Calculations on the ordered Hg0.25Cd0.5Zn0.25O (11-20) surface (space group P3m1, trigonal) (film thickness 8.7 Å) with vdW-DF2 yield a calculated electronic band gap of 0.64 eV. With GGA-PBEsol, we obtain for a (100)-oriented surface of Pd4S (tetrapalladium sulfide) (space group P-42_1c, tetragonal) (film thickness 5.1 Å) a vacuum work function of 5.14 eV. With revPBE, we obtain for Ta2WPtSi3Ge (space group Pm) (remark: doubtful: it includes the strain energy of another functional's geometry) a ΔE_mix vs. Pm Ta2WPtSi4 and Pm Ta2WPtGe4 of -7.471 meV atom⁻¹. With PBE+D3(BJ), we obtain for HfZrNbTe6 (space group Cm) a volume per atom of 27.0 A^3/atom. Calculations on the (010) surface of Pt2AgCu3 (space group Amm2) (3.7 Å film) with GGA-PBEsol (remark: doubtful) yield a density of states within about 0.2 eV of the Fermi energy of 0.598 states/eV per atom. Calculations on a neutral Ta vacancy defect (site 2 of 2) in TaC (tantalum carbide) (space group P6_3mc, hexagonal) (Ta-rich case, periodic cell with 32 atoms) with GGA-PBEsol (remark: doubtful: it includes the strain energy of another functional's geometry) yield an E_f of 4.34 eV. With r²SCAN, we obtain for a neutral Ti interstitial in BaTiSi3O9 (space group P-6c2) (28-atom cell) a maximum change in position of a host atom of 0.292 Å. Calculations on the (100) surface of Zn2Al5 (space group C2/m) (9.4 Å film) with GGA-PBE yield a vacuum work function of 3.98 eV. Calculations on N substituting for O (next to 1 Al and 2 Ga) in GaAlO3 (space group Cm) (1 in 18) with MACE-MPA-0 (machine-learned potential) yield a substitution energy E_sub of 4.70 eV. Calculations on Fe3Ge2 (space group P-6m2, hexagonal) with GGA-PBEsol yield a density of states within about 0.4 eV of the Fermi energy of 0.811 states/eV per atom, a spin polarization around the Fermi energy of -30.44 % and a maximum local spin moment of 2.021 μ_B. With LAK, we obtain for the B2AsSb (11-20) surface (space group P3m1, trigonal) (film thickness 7.1 Å) an IP of 5.15 eV. With DFT-LDA, we obtain for an As-on-Se substitution in ordered Cd0.5Hg0.5Se0.25Te0.75 (space group P3m1, trigonal) (site fraction 1/4) (remark: doubtful: the moment doesn't fit the electron count, so bands are partly filled on this k-mesh) a total spin moment ms of the cell of 0.544 μ_B and a maximum local spin moment of 0.030 μ_B. With GGA-PBEsol, we obtain for a neutral Ge-on-Al antisite in NaAlGe (space group P4/nmm) (24-atom cell) a density of states within about 0.4 eV of the Fermi energy of 0.191 states/eV per atom. With rev-vdW-DF2, we obtain for W3S3TeSe2 (space group Cm, monoclinic) a volume per atom of 20.1 A^3/atom. With PBE+D3(BJ), we obtain for the 2H-silicon carbide (10-10) surface (space group P6_3mc, hexagonal) (H-terminated 16.1 Å slab) a CBM depth below vacuum of 2.38 eV. With PBE+D3, we obtain for an Al-on-Ga substitution in CuAu-ordered GaSb0.5As0.5 (site fraction 1/16) a calculated electronic gap between occupied and empty levels of 0.000 eV.